Calculated properties

When antiparallel 2L CdCl₂ at the AbC AcB → AbC BaC sliding midpoint (stacking written from the bottom layer up, anion sites capitalized) is calculated with DFT (LDA) (remark: not checked against measurements), the energy measured from that of the AbC AcB stacking sequence is 12.14 meV per unit cell and the vdW gap d_vdW (atomic plane to atomic plane) is 2.977 Å. We ran optB88-vdW on rev-vdW-DF2 geometries on an ordered monolayer of the carboxylic acid C9H18O2 (R-COOH → RCOO* + ½ H2, R = octyl) on bare Nb(110) substrate (2-molecule cell, 3.72 molecules/nm²) (remark: not checked against measurements; a carboxylate has bent over, and binds through its carbon too) and found that its energy change per molecule on reaction of the gas with the uncoated surface (negative if energy is released) is -4.13 eV. When a Sb atom occupying a Ga lattice site in GaN (gallium mononitride) (orientation-averaged, net charge +1 e, 1 unpaired e⁻, free-carrier scattering not included) is calculated with r2SCAN + T-matrix and Boltzmann transport (remark: this method missed its lab check on dopants that give free carriers; the defect's scattering is probably a little low; leaves out scattering by the defect's spin or reorientation), the phononic thermal conductivity at room temperature with 1 × 10¹⁷ defects per cubic centimeter is 235 W/mK, the κ_lat(300 K) at a defect concentration of 1×10¹⁸ cm⁻³ is 215 W/mK, the phonon contribution to the thermal conductivity at room temperature with 1 × 10¹⁹ defects per cm³ is 159 W/mK and the phononic thermal conductivity at room temperature with 1 × 10²⁰ defects per cubic centimeter is 66.9 W/mK. When an O atom (bonded to 3 In and 1 Zn; 3.16 Å from the defect) at an O vacancy holding one H (charge +1; as H on metal; the missing O was bonded to 2 In and 1 Zn; nearest metals In at 2.0 Å, Zn at 2.1 Å, In at 2.1 Å, Zn at 2.9 Å and Ga at 3.6 Å) in a-InGaZnO (In:Ga:Zn = 2:1:2) is calculated with HSE06 on r2SCAN geometries (remark: such values missed their lab check; a learned potential made the glass), the ¹⁷O quadrupolar coupling constant C_Q is 2.38 MHz. We ran PBEsol ΔSCF on r2SCAN+rVV10 geometries on a Si atom (in C4H12NSi; bonded to N and 2 C, and to C of the surface) of reacted SiMe3(NMe2) (split into C4H12NSi (on C) and CH3 (on C)) on bare diamond(100) with an (2×1) reconstruction of symmetric dimers (adsorbate coverage of 0.99 per nm²) (remark: its lab check passed, but had no case like this; other products may be lower) and found that its Si 2p3/2 core-level binding energy (CLBE, from the surface's pre-adsorption vacuum level, aligned to one measured peak) is 106.36 eV. We ran DFT (r2SCAN) on an O atom (bonded to 2 In and 2 Ga; 3.09 Å from the defect) at an O vacancy (charge +2; the missing O was bonded to 1 In, 1 Ga and 1 Zn; nearest metals Ga at 2.1 Å, Zn at 2.1 Å, In at 2.2 Å, Ga at 3.1 Å and Ga at 3.3 Å) in a-InGaZnO (In:Ga:Zn = 3:2:1) (remark: such values missed their lab check; a learned potential made the glass) and found that its ¹⁷O quadrupolar coupling constant C_Q is 2.39 MHz and its asymmetry parameter of the nuclear quadrupole interaction is 0.59. When SiI₃N(CH₃)₂* → N(CH₃)₂* + SiI₃* on the Si-terminated (101̄1) surface of hexagonal MoSi₂ is calculated with harmonic transition-state theory on RPBE//rev-vdW-DF2, the log₁₀ of the surface reaction probability per collision from the gas phase at 300 °C is -22.9. We ran HISS on interstitial Zn near the interface of amorphous Al2O3 on amorphous InGaZn4O7 (1.9 Å into the amorphous InGaZn4O7 from interface 1, bonded to 4 O at charge +2, Fermi level at the VBM of amorphous InGaZn4O7, against hcp Zn) (remark: one site in one model; includes a wider rearrangement of the stack; the defect moves or rebonds away from this site; a hybrid's energy for a metal is a doubtful reference; not checked against measurements) and found that its defect formation energy in charge state +2 is -5.65 eV. We ran ωB97X-D3(BJ) on the transition state of the gas-phase ligand exchange Pt(CH3)3Cp + SiH3N(CH3)2 → Pt(N(CH3)2)(CH3)2Cp + SiH3CH3 (S = 0 pathway) and found that its absolute value of the imaginary frequency is 132 1/cm, its additional inter-reactant Pt–Si bond distance is 2.77 Å, its Pt-Si MBO (additional reactant–reactant bond) is 0.15 and its Σq_Hirshfeld (atoms of reactant 1) is 0.19 e. When the reaction 1/2 H2(g) → H(surface) on H/c-TaN(100) (cubic phase) with 7.8 H atoms nm⁻² adsorbed on the originally clean surface (0.77 nm² surface cell) is calculated with r2SCAN+rVV10 (remark: not checked against measurements; a rebuilt layer, which a real surface needn't reach; r2SCAN+rVV10's magnetism here may be an artefact; the starting surface has a lower form), the coverage-averaged reaction energy, 5.2 nm⁻² → this coverage is -0.28 eV. We ran DFT (r2SCAN) on an In atom (bonded to 5 O; 2.72 Å from the defect) at interstitial H (charge +1; as a hydroxyl; nearest metals Zn at 2.4 Å, Zn at 2.5 Å, Zn at 2.5 Å, In at 2.6 Å and In at 2.7 Å) in amorphous In-Ga-Zn oxide (In:Ga:Zn = 5:1:3) (remark: such values missed their lab check, which had only other elements; a learned potential made the glass; the structure isn't a minimum in HSE06; includes a lasting rearrangement of the glass) and found that its QCC C_Q for In-115 is -211 MHz and its asymmetry parameter of the nuclear quadrupole interaction is 0.70. We ran HSE06 on r2SCAN geometries on an O atom (bonded to 3 Ga; 3.85 Å from the defect) at an O vacancy (charge +2; the missing O was bonded to 3 Ga; nearest metals Ga at 1.8 Å, Ga at 2.4 Å, Ga at 2.6 Å, Ga at 2.9 Å and Ga at 3.3 Å) in Ga-Zn-O in the amorphous phase (Ga:Zn at. ratio 5:1) (remark: such values missed their lab check; a learned potential made the glass; includes a lasting rearrangement of the glass) and found that its ¹⁷O quadrupolar coupling constant C_Q is 6.10 MHz. We ran ωB97M-V//r2SCAN+rVV10 on the reaction NiCl2(NH3)* + 2 H* (on O) → Ni vacancy holding 2 H + NiCl2(NH3)(g) at a top Ni atom (originally bonded to 5 O) on clean NiO(100) surface (1.38 nm² surface cell) (remark: not checked against measurements) and found that its desorption energy of the etching product is 2.86 eV. When a bilayer of GaSe-type Ga2SSe (Se-Ga-Ga-S from the bottom) on PtSe2 in AbC CaaC stacking (sites lettered from the bottom, anions in capitals, strained to a common lattice) is calculated with DFT (LDA) (remark: not checked against measurements), the energy relative to AbC AbbA stacking is 67.88 meV per unit cell, the vdW gap d_vdW (atomic plane to atomic plane) is 3.732 Å and the Δφ (electrostatic potential in vacuum, above minus below) is -131.8 mV. When Si on S's site in 3R-MoS2 (space group R3m) (on the 3a site with 3 Mo neighbours at a mean 2.40 Å) is calculated with hybrid DFT (HSE06) (remark: a lower state may be missing; a charge may not be stable), the Ec − ε(1-/2-) is 0.27 eV. When the reduction half-reaction [Sn(C₆H₆O₇)(OH)₂(H₂O)₂] + 2 e⁻ ⇌ [Sn(C₆H₄O₇)(H₂O)]²⁻ + 3 H₂O in aqueous solution (ligand, in any protonation state: citrate) is calculated with LC-ωPBE-D3(BJ)/SMD//B3LYP-D4 with no outer waters and a literature proton hydration energy (remark: the same calculation in ωB97M-V/SMD missed its lab check; the method's mean absolute error on like measurements is 0.44 V), the E⁰ vs. standard hydrogen electrode is -0.03 V. When Sn on Ga's site with added H near the interface of amorphous SiO2 on β-Ga2O3(-201) (2.6 Å into the β-Ga2O3 from interface 1) is calculated with hybrid DFT (HSE06) (remark: one site in one model; not checked against measurements), the binding energy (positive if bound) relative to interstitial H 5.2 Å into the β-Ga2O3 (Fermi level at the VBM of β-Ga2O3) is -0.40 eV and the binding energy (positive if bound) relative to interstitial H 5.2 Å into the β-Ga2O3 (Fermi level at mid-gap of β-Ga2O3) is -0.40 eV. When an O atom (neighbours Zn at 1.96 Å (which has 5 O), In at 2.12 Å (6 O), In at 2.17 Å (6 O), In at 2.42 Å (6 O)) in amorphous In-Zn oxide (In:Zn = 2:1) (defect-free, quenched sample 8, 1 eV broadening, energy scale calibrated to ZnO's measured peak) is calculated with LAK with a full core hole on r2SCAN geometries (remark: such values missed their lab check; a learned potential made the glass), the O K-edge absorption onset at a cross section of 0.25 Mb is 531.30 eV, the E_centroid (O K-edge XAS, 528–548 eV) is 538.45 eV, the X-ray absorption peak energy Ep (O K edge, 1st of 4 peaks) is 533.3 eV, the O K-edge XAS peak position (peak 2 of 4) is 535.8 eV, the O K-edge XANES peak position (peak 3 of 4) is 539.9 eV and the photon energy of the 4th of 4 absorption maxima at the oxygen K edge is 544.5 eV. When an O atom (bonded to 1 In and 2 Ga; 1.50 Å from the defect) at interstitial H (charge -1; as a hydroxyl; nearest metals Ga at 2.3 Å, Ga at 2.4 Å, In at 2.7 Å, In at 2.8 Å and In at 3.0 Å) in a-InGaZnO (In:Ga:Zn = 2:3:1) is calculated with HSE06 on r2SCAN geometries (remark: such values missed their lab check; a learned potential made the glass; metals trap two of the electrons, and in HSE06 such forms are almost never as stable as charge +1; includes a lasting rearrangement of the glass), the ¹⁷O quadrupolar coupling constant C_Q is 4.54 MHz. We ran harmonic transition-state theory on RPBE//rev-vdW-DF2 on Co(CH₂CHCH₂)(CO)₂(a) → Co(CH₂CHCH₂)(CO)(a) + CO(a), CoSi₂(110), Co/Si termination (remark: the saddle is mainly another motion than the bond's breaking) and found that its log10 of the rate constant of the forward reaction in s⁻¹ at 200 °C is 6.3, its log10 of the rate constant of the forward reaction in s⁻¹ at 300 °C is 7.4, its log10 of the rate constant of the forward reaction in s⁻¹ at 400 °C is 8.2 and its common logarithm of the rate constant of the back reaction in s⁻¹ per site, at 300 °C and unit coverages is 3.6. When an ordered monolayer of the carboxylic acid C13H26O2 (R-COOH → RCOO* + ½ H2, R = dodecyl) on bare Re(0001) (3.81 molecules per nm², 1 per cell) is calculated with rev-vdW-DF2 (remark: this kind of calculation missed its lab check; such tilts were far too large), the polar angle of the tail axis measured from the substrate normal is 50 degrees. When the reaction IrO(CH2CHCHCH2)* → Ir(CH2CHCHCH2)* + O* on Ir(100) is calculated with harmonic transition-state theory on r2SCAN+rVV10//rev-vdW-DF2 (remark: the same calculation in rev-vdW-DF2 missed its lab check on barriers), the log10 of the rate constant of the forward reaction in s⁻¹ at 200 °C is 6.2, the log10 of the rate constant of the forward reaction in s⁻¹ at 300 °C is 7.3, the log10 of the rate constant of the forward reaction in s⁻¹ at 400 °C is 8.1 and the common logarithm of the rate constant of the back reaction in s⁻¹ per site, at 300 °C and unit coverages is 5.7. When interstitial Zn in anatase TiO2 (space group I41/amd) (in the lowest form on its migration path) is calculated with hybrid DFT (HSE06) (remark: not checked against measurements), the minimum principal component of the elastic dipole tensor, charge state +2, Fermi level at the valence band maximum (positive for expansion) is 7.3 eV, the middle of the three eigenvalues of the elastic dipole P, charge state q = +2, Fermi level pinned at the VBM, P > 0 for expansion is 11.1 eV and the P_max(q = +2, EF = E_VBM), largest eigenvalue of the elastic dipole tensor (positive = expansion) is 17.6 eV. We ran DFT (r2SCAN) on an O atom (bonded to 2 In and 1 Zn; 2.71 Å from the defect) at an O vacancy holding one H (charge -1; as H on metal; the missing O was bonded to 2 In and 1 Ga; nearest metals Ga at 1.6 Å, In at 1.7 Å, In at 2.4 Å, Zn at 3.3 Å and Zn at 3.7 Å) in a-InGaZnO (In:Ga:Zn = 5:1:6) (remark: such values missed their lab check; a learned potential made the glass; it may ionize in a larger cell; metals trap two of the electrons, and in HSE06 such forms are almost never as stable as charge +1) and found that its ¹⁷O quadrupolar coupling constant C_Q is 4.19 MHz and its asymmetry parameter of the nuclear quadrupole interaction is 0.47.